wurtzite GaN (P63mc), B on Ga's site next to Cd on Ga's site, charge 0, spin 1/2, about C1 symmetry, nucleus: Ga with 4 N at 1.93 to 2.00 Å, 4.39 Å from the atom with the most spin / PBEsol on HSE06 geometries (remark: the isotropic part lacks core polarization) / isotropic hyperfine parameter a(⁶⁹Ga): 6.87 MHz / anisotropic part (A∥ − a_iso)/2 of the ⁶⁹Ga hyperfine interaction: 5.29 MHz